Relaxed structures from a DFT study of interstitial N at the C core of the basal 30° Shockley partial in SiC (P63mc)

They can include metastable forms and reference structures, such as a clean host or a free molecule. Learned potentials proposed many of the starting structures, and made any amorphous part.

The defect in the dipole's cell (C448NSi448, charge -2, net moment 0.9 μB), relaxed in r2SCAN:
897
Lattice="19.1785 -20.1684 -0.681 18.2296 20.1684 0.7312 0 0 12.3107" pbc="T T T"
C 15.358 -0.332 0.046
C 19.052 -2.834 0.143
Si 20.816 -2.2 0.122
C 17.268 -17.956 0.194
Si 20.835 -17.33 0.201
C 20.897 -5.353 0.234
Si 19.104 -4.729 0.218
C 13.718 -2.854 0.243
C 24.432 -2.801 0.179
Si 15.47 -2.22 0.166
Si 26.209 -2.137 0.192
C 10.047 -0.489 0.175
C 15.552 -15.434 0.287
C 20.886 -15.437 0.254
Si 19.113 -14.81 0.263
C 19.143 -12.912 0.294
C 24.5 -12.92 0.321
Si 15.587 -12.289 0.325
Si 20.926 -12.289 0.295
C 15.592 -10.402 0.32
C 20.933 -10.396 0.302
Si 17.368 -9.771 0.298
Si 22.714 -9.763 0.323
C 12.035 -7.891 0.346
C 17.359 -7.877 0.276
C 22.706 -7.86 0.314
Si 15.577 -7.257 0.289
Si 20.918 -7.244 0.279
C 15.555 -5.372 0.256
Si 13.769 -4.746 0.292
Si 24.474 -4.696 0.273
C 13.808 -12.904 0.364
C 10.259 -10.392 0.422
C 26.288 -10.402 0.385
Si 12.038 -9.772 0.369
Si 10.258 -7.272 0.403
Si 26.285 -7.212 0.39
C 10.258 -5.401 0.407
C 26.281 -5.299 0.356
Si 10.205 -2.308 0.411
Si 28.071 -9.768 0.451
C 28.067 -7.855 0.475
Si 8.479 -4.793 0.51
Si 29.896 -4.699 0.542
C 31.673 -5.352 0.596
C 8.487 -2.954 0.614
C 29.94 -2.802 0.602
C 3.231 -2.841 0.676
Si 5.026 -2.211 0.652
Si 31.754 -2.191 0.69
C 5.063 -0.313 0.788
C 31.879 -0.298 0.838
Si 3.323 0.317 0.797
Si 35.421 0.324 0.841
Si 30.143 0.346 0.91
C 3.424 2.21 0.882
Si 8.563 0.291 0.954
C 8.815 2.154 1.047
C 30.201 2.242 1.024
Si 7.026 2.809 0.96
Si 33.74 2.845 0.962
C 7.08 4.702 1.009
Si 5.296 5.345 0.973
Si 7.11 7.86 1.045
Si 28.481 2.971 1.14
Si 10.69 5.289 1.125
Si 32.019 5.372 1.069
C 10.688 7.209 1.127
C 28.49 4.826 1.161
Si 26.711 5.419 1.238
C 26.71 7.296 1.23
Si 12.47 7.849 1.204
Si 28.49 7.904 1.17
C 12.464 9.752 1.214
Si 24.929 10.401 1.224
C 24.931 12.279 1.219
Si 12.473 12.923 1.247
C 24.997 2.251 1.311
Si 12.506 2.773 1.337
C 12.491 4.677 1.25
C 17.864 4.724 1.348
C 23.182 4.752 1.317
Si 16.074 5.346 1.317
Si 21.404 5.372 1.336
C 16.052 7.244 1.278
C 21.384 7.264 1.305
Si 17.827 7.875 1.299
Si 23.155 7.897 1.281
C 17.818 9.764 1.29
C 23.151 9.775 1.264
Si 14.248 10.389 1.259
Si 19.598 10.4 1.291
C 14.253 12.289 1.281
C 19.604 12.292 1.3
Si 17.829 12.916 1.308
Si 23.162 12.913 1.27
C 17.854 14.804 1.342
C 23.179 14.79 1.304
Si 16.083 15.439 1.34
Si 21.419 15.437 1.341
Si 25.074 0.352 1.431
C 14.328 2.185 1.405
C 19.703 2.215 1.417
Si 17.913 2.834 1.412
Si 23.223 2.865 1.365
C 16.133 17.333 1.403
Si 17.925 17.966 1.423
C 18.048 -0.323 1.548
C 23.343 -0.298 1.518
Si 19.799 0.319 1.518
C 18.001 19.86 1.503
C 12.632 -0.359 1.646
Si 14.42 0.289 1.567
C 19.929 -17.956 1.726
Si 18.165 -17.328 1.742
C 16.388 -2.847 1.705
C 21.731 -2.823 1.684
Si 18.143 -2.212 1.665
Si 23.501 -2.182 1.681
C 18.215 -15.437 1.796
Si 16.447 -14.807 1.825
Si 21.788 -14.813 1.803
C 21.819 -12.912 1.834
Si 18.253 -12.291 1.837
C 18.26 -10.4 1.837
Si 20.039 -9.768 1.837
C 14.697 -7.884 1.838
C 20.03 -7.871 1.819
Si 18.246 -7.253 1.808
C 18.224 -5.365 1.768
C 23.582 -5.334 1.814
Si 16.436 -4.739 1.775
Si 21.782 -4.718 1.767
C 27.206 -2.722 1.813
Si 12.814 -2.24 1.788
C 16.473 -12.912 1.856
Si 12.927 -12.277 1.912
Si 23.605 -12.292 1.856
C 12.929 -10.399 1.901
C 23.61 -10.393 1.87
Si 14.704 -9.773 1.862
Si 25.394 -9.76 1.914
C 25.388 -7.847 1.918
Si 12.916 -7.269 1.873
Si 23.598 -7.231 1.858
C 12.9 -5.389 1.853
Si 11.118 -4.769 1.944
Si 27.192 -4.654 1.901
Si 9.367 -9.773 1.968
C 9.365 -7.898 1.951
Si 7.588 -7.28 2.022
Si 28.966 -7.224 2.032
C 28.976 -5.318 2.049
C 11.081 -2.876 1.972
C 7.593 -5.416 2.055
Si 5.839 -4.747 2.112
Si 29.053 -2.158 2.142
Si 32.582 -4.722 2.159
C 5.865 -2.855 2.187
C 32.632 -2.826 2.228
Si 7.647 -2.255 2.162
Si 2.354 -2.205 2.224
Si 34.433 -2.199 2.268
C 2.413 -0.31 2.313
Si 0.664 0.322 2.326
Si 27.635 0.55 2.344
C 7.727 -0.363 2.432
C 34.519 -0.306 2.369
Si 5.975 0.294 2.35
Si 32.762 0.332 2.403
Si 4.331 2.827 2.444
C 29.273 -0.293 2.454
C 6.106 2.188 2.469
C 32.844 2.219 2.496
C 4.388 4.722 2.497
Si 9.768 2.741 2.648
Si 31.093 2.861 2.566
C 9.788 4.656 2.641
C 31.125 4.749 2.614
Si 7.995 5.314 2.57
C 8.007 7.227 2.592
C 27.618 2.368 2.703
Si 29.372 5.416 2.693
C 29.378 7.293 2.701
Si 9.792 7.848 2.656
C 9.788 9.756 2.68
Si 11.569 10.392 2.744
Si 25.852 2.917 2.821
C 25.826 4.79 2.795
Si 13.391 5.324 2.789
Si 24.055 5.396 2.841
C 13.375 7.229 2.756
C 18.721 7.254 2.844
C 24.044 7.28 2.818
Si 15.153 7.864 2.805
Si 20.494 7.884 2.842
Si 25.82 7.903 2.775
C 15.144 9.758 2.804
C 20.486 9.769 2.827
C 25.816 9.776 2.756
Si 16.926 10.394 2.826
Si 22.264 10.403 2.808
C 11.569 12.3 2.771
C 16.932 12.29 2.842
C 22.269 12.289 2.811
Si 15.154 12.916 2.83
Si 20.498 12.918 2.839
C 11.597 2.134 2.884
C 22.356 2.229 2.922
Si 15.234 2.819 2.93
Si 20.576 2.847 2.941
C 15.19 4.711 2.855
C 20.527 4.735 2.885
Si 18.745 5.36 2.88
C 15.178 14.807 2.863
C 20.519 14.802 2.873
Si 18.753 15.438 2.891
C 26.053 -0.248 2.986
Si 22.445 0.335 3.035
C 17.036 2.205 2.959
C 18.797 17.33 2.951
C 15.4 -0.337 3.094
C 20.7 -0.312 3.075
Si 17.144 0.308 3.063
C 19.052 -2.835 3.219
Si 15.491 -2.225 3.234
Si 20.814 -2.2 3.199
C 17.268 -17.956 3.271
Si 20.83 -17.33 3.279
C 20.885 -15.438 3.332
Si 19.112 -14.81 3.341
C 15.567 -5.38 3.332
C 20.897 -5.354 3.312
Si 19.105 -4.73 3.295
C 13.751 -2.873 3.306
C 24.448 -2.787 3.255
Si 26.236 -2.117 3.276
Si 11.771 0.242 3.261
C 15.553 -15.434 3.364
C 13.809 -12.905 3.441
C 19.142 -12.912 3.372
C 24.5 -12.92 3.398
Si 15.588 -12.291 3.402
Si 20.926 -12.29 3.373
C 15.594 -10.406 3.396
C 20.933 -10.397 3.38
Si 12.038 -9.778 3.446
Si 17.37 -9.774 3.376
Si 22.714 -9.763 3.402
C 12.035 -7.899 3.424
C 17.364 -7.881 3.354
C 22.706 -7.861 3.392
Si 15.584 -7.264 3.366
Si 20.918 -7.245 3.357
C 26.283 -5.299 3.432
Si 13.785 -4.763 3.366
Si 24.479 -4.69 3.35
C 10.257 -10.393 3.5
C 26.288 -10.401 3.463
Si 28.071 -9.768 3.528
Si 10.252 -7.293 3.479
Si 26.285 -7.211 3.467
C 10.247 -5.431 3.487
C 28.067 -7.855 3.552
Si 8.476 -4.797 3.589
Si 29.894 -4.7 3.624
Si 10.226 -2.33 3.6
C 31.673 -5.351 3.674
C 8.472 -2.928 3.675
C 29.936 -2.804 3.692
Si 4.993 -2.218 3.742
C 3.214 -2.845 3.752
Si 31.749 -2.186 3.775
C 5.048 -0.324 3.852
C 31.859 -0.295 3.934
Si 3.309 0.316 3.865
Si 35.421 0.324 3.92
Si 8.574 0.26 3.961
Si 30.103 0.354 4.005
C 3.418 2.207 3.963
Si 7.027 2.804 4.043
Si 33.74 2.846 4.039
C 8.809 2.144 4.122
C 30.204 2.24 4.108
C 7.08 4.7 4.087
Si 5.296 5.344 4.051
Si 32.02 5.372 4.147
Si 7.111 7.861 4.124
C 10.212 -0.515 4.171
Si 28.475 2.927 4.227
C 28.485 4.801 4.243
Si 10.699 5.3 4.202
C 10.692 7.215 4.204
Si 28.489 7.904 4.248
C 12.504 4.688 4.321
Si 26.713 5.412 4.316
C 26.71 7.292 4.307
Si 12.474 7.853 4.28
C 12.466 9.754 4.291
C 23.149 9.773 4.341
Si 14.249 10.39 4.337
Si 24.927 10.397 4.303
C 24.928 12.274 4.3
Si 12.473 12.923 4.324
Si 23.16 12.91 4.346
C 24.996 2.26 4.386
Si 12.537 2.791 4.406
Si 23.224 2.865 4.44
C 17.865 4.725 4.425
C 23.18 4.752 4.394
Si 16.076 5.347 4.393
Si 21.404 5.372 4.413
C 16.053 7.245 4.355
C 21.383 7.263 4.383
Si 17.828 7.875 4.377
Si 23.154 7.895 4.359
C 17.818 9.764 4.367
Si 19.598 10.399 4.368
C 14.253 12.29 4.358
C 19.604 12.291 4.377
Si 17.829 12.916 4.386
C 17.853 14.804 4.42
C 23.173 14.791 4.38
Si 16.083 15.439 4.418
Si 21.411 15.433 4.418
Si 25.112 0.369 4.492
C 14.361 2.189 4.475
C 19.707 2.215 4.494
Si 17.918 2.835 4.488
C 16.132 17.333 4.48
Si 17.923 17.966 4.5
C 18.054 -0.321 4.625
C 23.361 -0.289 4.579
Si 14.541 0.292 4.626
Si 19.802 0.32 4.596
C 17.998 19.86 4.583
Si 18.149 -2.21 4.743
C 12.853 -0.376 4.697
C 19.929 -17.958 4.806
Si 18.165 -17.329 4.821
C 18.227 -5.366 4.846
Si 21.784 -4.716 4.844
C 16.396 -2.848 4.783
C 21.733 -2.82 4.759
Si 23.505 -2.174 4.754
C 18.215 -15.438 4.875
Si 16.447 -14.808 4.904
Si 21.789 -14.813 4.882
C 16.473 -12.913 4.935
C 21.819 -12.912 4.912
Si 18.254 -12.292 4.915
Si 23.607 -12.295 4.935
C 18.261 -10.402 4.915
C 23.611 -10.395 4.948
Si 14.709 -9.781 4.94
Si 20.039 -9.769 4.915
C 14.709 -7.898 4.915
C 20.032 -7.872 4.898
Si 12.931 -7.292 4.95
Si 18.248 -7.255 4.887
Si 23.598 -7.23 4.934
C 12.932 -5.428 4.927
C 23.583 -5.334 4.888
Si 16.442 -4.741 4.853
C 27.197 -2.732 4.894
Si 12.879 -2.272 4.852
Si 12.927 -12.278 4.99
C 12.93 -10.401 4.979
Si 9.366 -9.777 5.049
Si 25.394 -9.76 4.992
C 9.363 -7.902 5.033
C 25.389 -7.846 4.996
Si 11.156 -4.846 5.007
Si 27.189 -4.658 4.979
C 11.176 -3.019 5.01
Si 7.587 -7.282 5.1
Si 28.965 -7.225 5.11
C 7.589 -5.413 5.13
C 28.973 -5.322 5.128
Si 5.83 -4.755 5.191
Si 32.584 -4.723 5.237
Si 7.608 -2.255 5.229
Si 29.023 -2.147 5.221
C 5.843 -2.87 5.261
C 32.637 -2.829 5.304
Si 2.349 -2.206 5.306
Si 34.435 -2.199 5.346
C 7.611 -0.364 5.394
C 2.421 -0.312 5.395
C 34.526 -0.307 5.445
Si 0.666 0.321 5.407
Si 5.923 0.299 5.418
C 29.16 -0.263 5.515
Si 32.774 0.333 5.473
C 6.098 2.188 5.545
Si 4.33 2.83 5.523
C 32.847 2.22 5.574
Si 31.097 2.863 5.64
C 4.388 4.722 5.574
Si 8.004 5.308 5.645
Si 9.803 2.735 5.699
C 9.802 4.654 5.711
C 31.127 4.751 5.691
C 8.011 7.223 5.668
Si 9.794 7.851 5.733
C 27.589 2.371 5.776
Si 29.373 5.418 5.762
C 13.376 7.231 5.834
C 29.379 7.294 5.776
C 9.788 9.757 5.757
C 25.816 9.772 5.833
Si 11.57 10.393 5.821
C 11.57 12.3 5.848
C 10.264 -0.527 5.913
C 11.65 2.15 5.936
Si 25.837 2.928 5.896
C 15.194 4.714 5.934
C 25.82 4.796 5.875
Si 13.397 5.328 5.868
Si 24.051 5.398 5.919
C 18.721 7.254 5.922
C 24.041 7.281 5.896
Si 15.155 7.865 5.883
Si 20.494 7.884 5.92
Si 25.819 7.9 5.852
C 15.145 9.758 5.881
C 20.486 9.769 5.905
Si 16.927 10.394 5.904
Si 22.263 10.402 5.886
C 16.932 12.29 5.92
C 22.267 12.289 5.889
Si 15.154 12.916 5.908
Si 20.497 12.916 5.918
C 15.18 14.806 5.941
C 25.946 -0.286 6.042
C 17.046 2.207 6.039
C 22.359 2.229 6.001
Si 15.246 2.824 6.007
Si 20.578 2.846 6.02
C 20.527 4.734 5.964
Si 18.745 5.359 5.959
C 20.517 14.801 5.953
Si 18.751 15.437 5.969
C 18.793 17.33 6.03
Si 22.456 0.335 6.106
Si 27.589 0.553 6.14
C 15.439 -0.334 6.187
C 20.707 -0.311 6.154
Si 11.899 0.254 6.157
Si 17.168 0.311 6.154
C 19.054 -2.833 6.299
C 24.431 -2.8 6.334
Si 15.507 -2.224 6.316
Si 20.817 -2.199 6.278
Si 26.208 -2.137 6.348
C 17.268 -17.957 6.351
Si 20.834 -17.332 6.359
C 15.552 -15.434 6.443
C 20.888 -15.44 6.41
Si 19.114 -14.811 6.419
C 17.366 -7.882 6.432
Si 15.586 -7.265 6.444
Si 20.919 -7.245 6.434
C 15.573 -5.382 6.411
C 20.898 -5.353 6.39
Si 13.792 -4.767 6.444
Si 19.106 -4.729 6.374
Si 24.473 -4.696 6.429
C 13.77 -2.879 6.39
C 13.808 -12.905 6.52
C 19.143 -12.913 6.45
C 24.505 -12.927 6.475
Si 15.588 -12.291 6.481
Si 20.927 -12.292 6.452
C 15.595 -10.407 6.477
C 20.933 -10.397 6.458
C 26.289 -10.403 6.541
Si 12.039 -9.779 6.526
Si 17.371 -9.775 6.455
Si 22.715 -9.764 6.48
C 12.036 -7.9 6.502
C 22.707 -7.861 6.47
Si 26.285 -7.212 6.546
C 26.28 -5.299 6.511
Si 10.271 -2.335 6.494
C 10.258 -10.395 6.579
Si 28.071 -9.768 6.606
C 28.067 -7.855 6.631
Si 10.253 -7.294 6.563
C 10.253 -5.432 6.562
Si 8.484 -4.79 6.654
Si 29.896 -4.699 6.697
C 8.498 -2.914 6.706
C 31.673 -5.351 6.752
C 3.214 -2.846 6.831
C 29.94 -2.802 6.757
Si 4.992 -2.22 6.824
Si 31.755 -2.191 6.845
Si 8.688 0.22 6.815
C 5.06 -0.328 6.944
C 31.879 -0.298 6.993
Si 3.319 0.314 6.955
Si 35.42 0.323 7
C 3.423 2.204 7.042
Si 30.143 0.346 7.065
Si 7.055 2.778 7.109
Si 33.739 2.845 7.118
Si 5.306 5.333 7.127
C 8.86 2.109 7.163
C 30.201 2.242 7.18
C 7.095 4.682 7.16
Si 32.019 5.371 7.225
Si 7.113 7.858 7.201
Si 28.481 2.971 7.296
C 28.49 4.826 7.317
Si 10.705 5.303 7.276
C 10.694 7.217 7.28
Si 28.49 7.901 7.326
C 12.507 4.69 7.4
Si 26.711 5.418 7.394
C 16.052 7.245 7.434
C 26.709 7.294 7.385
Si 12.474 7.854 7.359
Si 23.154 7.895 7.437
C 12.466 9.755 7.369
C 17.818 9.764 7.445
C 23.149 9.772 7.42
Si 14.25 10.39 7.415
Si 19.598 10.399 7.446
Si 24.927 10.395 7.38
C 14.254 12.29 7.436
C 24.927 12.272 7.376
Si 12.473 12.923 7.402
Si 23.159 12.908 7.426
C 14.365 2.192 7.549
C 24.996 2.251 7.467
Si 12.546 2.792 7.476
Si 23.223 2.864 7.522
C 17.865 4.725 7.506
C 23.181 4.751 7.473
Si 16.076 5.348 7.474
Si 21.403 5.371 7.492
C 21.383 7.262 7.461
Si 17.828 7.875 7.455
C 19.604 12.291 7.456
Si 17.829 12.916 7.465
C 17.853 14.804 7.499
C 23.172 14.788 7.46
Si 16.083 15.439 7.496
Si 21.411 15.432 7.498
Si 25.073 0.352 7.588
C 19.707 2.215 7.574
Si 17.918 2.836 7.57
C 16.132 17.333 7.559
Si 17.924 17.966 7.581
C 12.806 -0.361 7.725
C 18.058 -0.32 7.716
C 23.341 -0.297 7.675
Si 14.523 0.295 7.69
Si 19.805 0.32 7.68
C 18 19.859 7.664
C 21.73 -2.822 7.841
Si 18.15 -2.209 7.827
Si 23.5 -2.181 7.838
C 19.931 -17.959 7.883
Si 18.167 -17.329 7.898
C 18.227 -5.365 7.925
Si 16.441 -4.739 7.934
Si 21.782 -4.718 7.923
C 16.396 -2.845 7.869
Si 12.859 -2.251 7.911
C 18.216 -15.439 7.952
Si 16.448 -14.808 7.982
Si 21.795 -14.818 7.959
C 16.474 -12.913 8.013
C 21.822 -12.916 7.989
Si 18.254 -12.292 7.993
Si 23.61 -12.298 8.012
C 18.261 -10.402 7.994
C 23.611 -10.397 8.025
Si 14.706 -9.775 8.018
Si 20.039 -9.768 7.992
C 14.701 -7.888 7.993
C 20.031 -7.871 7.975
Si 12.921 -7.274 8.027
Si 18.248 -7.253 7.965
Si 23.598 -7.231 8.013
C 12.914 -5.399 8.003
C 23.582 -5.334 7.97
C 27.206 -2.722 7.968
Si 12.927 -12.277 8.069
C 12.929 -10.4 8.058
Si 9.366 -9.775 8.127
Si 25.394 -9.761 8.07
C 9.364 -7.901 8.112
C 25.388 -7.848 8.074
Si 11.137 -4.78 8.071
Si 27.191 -4.654 8.056
C 11.125 -2.905 8.052
Si 7.589 -7.28 8.173
Si 28.966 -7.224 8.188
C 7.594 -5.415 8.194
C 28.976 -5.318 8.204
Si 5.84 -4.752 8.265
Si 32.582 -4.722 8.315
C 5.866 -2.862 8.328
Si 7.65 -2.264 8.283
Si 29.052 -2.158 8.297
C 32.632 -2.826 8.384
Si 2.356 -2.207 8.388
Si 34.433 -2.199 8.425
C 7.78 -0.371 8.398
C 2.425 -0.313 8.475
C 34.518 -0.306 8.526
Si 0.671 0.32 8.486
Si 6.022 0.285 8.477
Si 27.634 0.55 8.5
C 29.272 -0.293 8.609
Si 32.762 0.331 8.559
C 6.127 2.173 8.613
Si 4.348 2.818 8.597
C 32.844 2.219 8.652
Si 31.093 2.861 8.721
C 4.398 4.713 8.65
Si 8.005 5.304 8.722
C 8.011 7.22 8.745
Si 9.81 2.749 8.757
C 9.804 4.658 8.78
C 31.125 4.749 8.77
Si 29.372 5.415 8.849
Si 9.794 7.847 8.811
C 9.788 9.755 8.835
C 27.618 2.367 8.859
Si 13.393 5.327 8.949
C 13.375 7.23 8.914
C 29.378 7.293 8.858
Si 25.819 7.902 8.93
C 25.816 9.774 8.912
Si 11.57 10.392 8.899
C 11.57 12.3 8.926
C 11.643 2.143 9.004
Si 25.851 2.917 8.977
C 15.19 4.713 9.015
C 20.526 4.735 9.043
C 25.826 4.789 8.951
Si 18.744 5.359 9.038
Si 24.054 5.395 8.996
C 18.72 7.254 9.001
C 24.043 7.28 8.974
Si 15.153 7.864 8.962
Si 20.494 7.884 8.998
C 15.144 9.758 8.96
C 20.486 9.769 8.983
Si 16.926 10.394 8.982
Si 22.263 10.402 8.964
C 16.932 12.29 8.998
C 22.268 12.288 8.967
Si 15.154 12.916 8.986
Si 20.498 12.917 8.997
C 15.178 14.807 9.019
C 20.519 14.801 9.032
Si 18.753 15.438 9.048
N 10.375 -0.51 9.121
C 26.052 -0.248 9.142
C 17.037 2.206 9.119
C 22.355 2.229 9.08
Si 15.237 2.821 9.09
Si 20.575 2.847 9.1
C 18.798 17.33 9.11
C 20.698 -0.312 9.239
Si 11.884 0.253 9.198
Si 17.143 0.31 9.235
Si 22.445 0.335 9.195
C 15.395 -0.33 9.272
C 17.269 -17.957 9.427
Si 20.839 -17.335 9.433
C 19.05 -2.834 9.382
C 24.448 -2.788 9.411
Si 15.486 -2.22 9.395
Si 20.813 -2.199 9.359
Si 26.236 -2.117 9.432
C 15.553 -15.434 9.519
C 20.89 -15.442 9.487
Si 19.115 -14.812 9.496
C 19.144 -12.913 9.528
Si 20.927 -12.291 9.528
C 20.933 -10.397 9.535
Si 17.369 -9.772 9.532
C 17.362 -7.878 9.51
C 22.706 -7.862 9.548
Si 15.581 -7.259 9.522
Si 20.918 -7.245 9.513
C 15.563 -5.374 9.488
C 20.896 -5.353 9.469
Si 13.779 -4.751 9.522
Si 19.103 -4.729 9.453
Si 24.479 -4.69 9.506
C 13.74 -2.86 9.467
C 13.809 -12.905 9.598
C 24.505 -12.928 9.553
Si 15.588 -12.289 9.558
C 15.593 -10.403 9.554
C 26.289 -10.403 9.618
Si 12.038 -9.772 9.603
Si 22.714 -9.764 9.556
C 12.034 -7.891 9.579
Si 10.255 -7.275 9.634
Si 26.285 -7.212 9.622
C 10.254 -5.406 9.629
C 26.283 -5.299 9.587
Si 10.224 -2.239 9.602
C 10.258 -10.391 9.657
Si 28.071 -9.769 9.684
C 28.067 -7.856 9.708
Si 8.481 -4.778 9.72
C 31.672 -5.352 9.83
Si 29.894 -4.7 9.78
C 8.482 -2.922 9.763
C 29.935 -2.804 9.847
Si 8.951 0.24 9.776
C 3.233 -2.841 9.907
Si 5.03 -2.223 9.91
Si 31.749 -2.186 9.93
C 5.11 -0.323 10.002
Si 3.348 0.311 10.021
C 31.858 -0.295 10.09
Si 35.423 0.324 10.076
C 3.431 2.203 10.115
Si 30.103 0.354 10.16
C 8.873 2.108 10.218
Si 7.063 2.764 10.179
Si 33.74 2.845 10.195
C 7.098 4.676 10.237
Si 5.309 5.331 10.205
C 30.203 2.24 10.264
Si 32.021 5.372 10.303
Si 7.113 7.857 10.278
Si 28.475 2.927 10.382
C 28.485 4.801 10.398
Si 10.695 5.292 10.36
C 10.69 7.21 10.361
Si 12.471 7.85 10.438
Si 28.49 7.905 10.404
C 12.465 9.752 10.447
C 24.996 2.261 10.541
C 12.497 4.684 10.479
Si 26.714 5.413 10.472
C 16.051 7.243 10.513
C 21.384 7.264 10.539
C 26.711 7.292 10.463
Si 17.827 7.875 10.533
Si 23.155 7.896 10.514
C 17.818 9.764 10.523
C 23.15 9.774 10.497
Si 14.248 10.389 10.492
Si 19.598 10.399 10.524
Si 24.928 10.4 10.458
C 14.253 12.29 10.514
C 19.604 12.291 10.534
C 24.93 12.278 10.453
Si 12.473 12.923 10.48
Si 17.829 12.916 10.542
Si 23.162 12.911 10.502
C 23.179 14.788 10.534
Si 25.112 0.369 10.648
C 14.344 2.191 10.633
Si 12.524 2.786 10.561
Si 17.911 2.834 10.65
Si 23.224 2.866 10.597
C 17.862 4.724 10.584
C 23.181 4.753 10.55
Si 16.072 5.345 10.553
Si 21.404 5.372 10.569
C 17.854 14.804 10.577
Si 16.084 15.439 10.574
Si 21.42 15.436 10.575
C 16.134 17.333 10.636
C 23.362 -0.289 10.735
C 19.701 2.215 10.654
Si 17.926 17.966 10.658
C 18.002 19.859 10.74
C 12.72 -0.348 10.83
C 18.038 -0.321 10.796
Si 14.464 0.295 10.787
Si 19.793 0.319 10.759
C 16.38 -2.842 10.948
C 21.734 -2.82 10.916
Si 18.139 -2.21 10.905
Si 23.505 -2.174 10.91
C 19.933 -17.959 10.959
Si 18.168 -17.33 10.975
C 18.216 -15.439 11.029
Si 21.79 -14.811 11.035
Si 18.244 -7.252 11.042
C 18.221 -5.363 11.003
C 23.583 -5.335 11.044
Si 16.433 -4.736 11.012
Si 21.784 -4.717 11
C 27.198 -2.732 11.049
Si 12.829 -2.235 11.001
Si 16.448 -14.808 11.059
C 16.473 -12.912 11.09
C 21.819 -12.911 11.066
Si 12.927 -12.275 11.145
Si 18.254 -12.291 11.07
Si 23.607 -12.296 11.088
C 12.929 -10.397 11.135
C 18.26 -10.4 11.071
C 23.611 -10.395 11.102
Si 14.704 -9.771 11.095
Si 20.038 -9.768 11.07
Si 25.394 -9.76 11.147
C 14.697 -7.883 11.07
C 20.029 -7.871 11.053
Si 12.917 -7.265 11.105
Si 23.598 -7.231 11.089
C 12.903 -5.387 11.081
Si 11.124 -4.763 11.148
Si 27.189 -4.658 11.134
C 11.097 -2.884 11.139
Si 9.368 -9.768 11.204
C 9.368 -7.89 11.188
C 25.389 -7.847 11.151
Si 7.592 -7.269 11.251
Si 28.965 -7.226 11.265
C 7.601 -5.403 11.276
C 28.973 -5.322 11.283
Si 5.842 -4.742 11.343
C 9.002 -0.642 11.304
Si 32.584 -4.724 11.392
C 5.883 -2.876 11.413
Si 7.716 -2.212 11.418
Si 29.023 -2.147 11.376
C 32.637 -2.829 11.459
Si 2.364 -2.206 11.462
Si 34.435 -2.199 11.501
C 2.437 -0.311 11.544
C 34.526 -0.307 11.599
Si 0.677 0.32 11.558
Si 5.977 0.32 11.583
Si 32.774 0.333 11.627
C 29.16 -0.263 11.67
C 6.108 2.21 11.691
C 32.847 2.22 11.729
Si 4.338 2.836 11.672
C 4.388 4.727 11.728
Si 31.097 2.863 11.795
C 31.127 4.751 11.846
Si 7.999 5.304 11.799
C 8.008 7.221 11.823
C 7.569 -0.418 11.892
C 27.59 2.371 11.932
Si 9.781 2.712 11.857
C 9.787 4.64 11.866
Si 29.374 5.418 11.917
C 29.379 7.295 11.931
Si 9.791 7.846 11.889
C 9.787 9.755 11.913
C 25.821 4.797 12.03
Si 13.386 5.319 12.029
C 13.373 7.226 11.992
Si 15.152 7.863 12.04
Si 25.82 7.904 12.007
C 15.143 9.757 12.037
C 25.818 9.778 11.989
Si 11.569 10.391 11.977
Si 22.264 10.404 12.041
C 11.569 12.299 12.004
C 22.27 12.291 12.045
C 11.61 2.151 12.093
Si 25.838 2.928 12.052
C 15.185 4.709 12.094
C 20.527 4.735 12.119
Si 18.745 5.359 12.115
Si 24.052 5.4 12.074
C 18.722 7.254 12.078
C 24.043 7.283 12.051
Si 20.494 7.884 12.075
C 20.487 9.769 12.061
Si 16.925 10.393 12.06
C 16.932 12.289 12.075
Si 15.154 12.915 12.063
Si 20.499 12.918 12.073
C 15.179 14.805 12.096
C 20.522 14.803 12.108
Si 18.755 15.439 12.125
C 25.947 -0.286 12.197
C 17.026 2.204 12.198
C 22.358 2.229 12.156
Si 15.224 2.816 12.17
Si 20.577 2.846 12.176
C 18.802 17.332 12.186
C 20.706 -0.312 12.309
Si 11.728 0.255 12.33
Si 17.12 0.308 12.315
Si 22.456 0.335 12.261
Si 27.59 0.554 12.295
